Computed values

Q: What does DD-PBE0 on HSE06 geometries give for a defect pair of Ba substituting for Hf and the Li interstitial in monoclinic HfO2 (charge 0, spin 1/2, about C1 symmetry, nucleus: Hf with 7 O at 2.00 to 2.35 Å, 2.13 Å from the atom with the most spin) (remark: this charge is never the stable one; the isotropic part lacks core polarization)?
A: The isotropic ¹⁷⁷Hf hyperfine coupling a is -12.7 MHz and the axial ¹⁷⁷Hf hyperfine coupling b (A∥ = a + 2b) is 0.58 MHz.

Task: estimate the RPBE//r²SCAN+rVV10 result for the reaction O-Al(OiPr)2* + H2O → O-Al(OH)(OiPr)* + iPrOH (co-reactant's ligand exchange; following O-H* + Al(OiPr)3 → O-Al(OiPr)2* + iPrOH; the grafted Al is bonded to one O and one OH of the surface) on OH-terminated α-cristobalite SiO2(101) with 4.9 OH nm⁻² as single silanols (calculated in a cell of 1.63 square nanometers) (remark: r2SCAN+rVV10 missed its lab check on barriers; the path ends above the lowest product, and the step's own rise may be far lower).
Answer: overall barrier (largest rise from any state to a later one, desorption included) 1.26 eV

Q: What does r²SCAN-D4//ωB97X-D3(BJ) give for the gas-phase dissociative ionization e⁻ + Mo(CO)4(py) → Mo(CO)4 + pyridine⁺ + 2 e⁻ (py: pyridine) (remark: not checked against measurements)?
A: The thermochemical threshold energy at 0 K is 10.31 eV.

Q: What does harmonic transition-state theory on RPBE//rev-vdW-DF2 give for the reaction CHOH* → CH* + OH* on Al-terminated NiAl(100)?
A: The log10 of the forward rate constant in s⁻¹ (200 °C) is 12.1, the log10 of the forward rate constant in s⁻¹ (300 °C) is 12.3, the log10 of the forward rate constant in s⁻¹ (400 °C) is 12.5 and the log10 of the backward rate constant in s⁻¹ (300 °C, per site at unit coverages) is -7.1.

Q: What does PBEsol on HSE06 geometries give for a defect pair of a substitutional S impurity and a substitutional Se impurity in diamond cubic Si [Fd-3m] (charge +1, spin 1/2, about C3v symmetry, nucleus: Si with 4 Si at 2.35 to 2.37 Å, 5.9 Å from the atom with the most spin, mean of 6 alike) (remark: probably depends on the cell's size; sensitive to the k-mesh)?
A: The net spin on the atom (in its Voronoi cell) is 0.006 electrons.

Task: estimate the r2SCAN result for a defect pair of Be substituting for Ga and the Be interstitial in wurtzite GaN (charge +1, Cs symmetry, local vibrational mode: the 4th highest of 10, mostly of atoms other than the defect's Be and Be, in a phonon gap).
Answer: share of the mode's kinetic energy (on an N 1.77 Å from the defect's Be, the higher in share of 2 such) 0.36, share of the mode's kinetic energy (on an N 1.77 Å from the defect's Be, the lower in share of 2 such) 0.35 and share of the mode's kinetic energy (on an N 1.79 Å from the defect's Be) 0.10

Q: What does RPBE give for Sb replacing Co at the 1/3⟨11-20⟩(0001) edge dislocation in Co [P6_3/mmc] (b = 1/3⟨11-20⟩, line direction ⟨1-100⟩, slip plane (0001), one defect per 8.7 Å of dislocation line)?
A: The distance from Sb to its nearest atom (in the bulk) is 2.60 Å, the Löwdin charge of Sb (in the bulk) is -0.31 e and the Hirshfeld moment of Sb (in the bulk) is 0.09 μB.

Q: What does rev-vdW-DF2 give for the reaction CH3C(O)2CHC(CH2)O* + O* → CH3C(O)2CHC(CH)O* + OH* on Ir(100) (remark: this method missed its lab check)?
A: The activation barrier from the separately adsorbed reactants is 1.23 eV.

Task: estimate the r2SCAN result for Co_Si at the coherent C54-TiSi2(001)/O-terminated SiO2(0001) (α-quartz) interface (solute coverage of one atom per 0.59 nm², surface unit cells matched 1:1, relative rotation 0.1°, -2.9% and -3.4% strain on SiO2, a < b < c setting) (remark: this method missed its lab check; an idealized interface, with no sites tried inside the SiO2; may depend strongly on the coverage; the host has moments that may be an artifact; the conductor would break within itself first; the fracture surfaces are metastable; the bare oxygen-rich face may have a lower form).
Answer: Rice-Wang change in the work of separation per solute atom (negative if embrittling) (solute on the TiSi2 fracture surface) -0.68 eV and change in the work of separation per area (solute on the TiSi2 fracture surface) -0.18 J/m²

Q: What does HSE06-D3(BJ)//r²SCAN+rVV10 give for the reaction O-H* + O-ZnCl* → (O)2Zn* + HCl (later ligand exchange; following O-H* + ZnCl2 → O-ZnCl* + HCl; the grafted Zn is bonded to one O and one OH of the surface) on hydroxylated wurtzite ZnO(0001), with 5.6 bridging OH per nm² (1.08 nm² cell) (remark: the polar slab has an unscreened field; the saddle may be that of another motion)?
A: The calculated gap of the thin slab with its surface states (at the transition state) is 2.66 eV.

Q: What does DD-PBE0 on HSE06 geometries give for Mg on Al's site next to a vacancy of Al in theta-Al2O3 [C2/m] (charge -1, spin 3/2, on the Al site with 4 O at a mean 1.77 Å and the Al site with 6 O at a mean 1.93 Å, about Cs symmetry) (remark: the ground state is unsure)?
A: The net spin on all the Al atoms is -0.05 electrons, the net spin on all the Mg atoms is 0.00 electrons and the net spin on all the O atoms is 3.05 electrons.

Q: What does HSE06 give for a C vacancy near the interface of SiO2 on 4H-SiC(1-100) (1.2 Å into the 4H-SiC from interface 2, at a site bonded to 4 Si, Fermi level at the VBM of 4H-SiC, against graphite) (remark: one site in one model; the carrier is trapped on other atoms nearby; involves a charge that breaks a bond of the interface's own; not checked against measurements)?
A: The formation energy (charge -2) is 9.99 eV.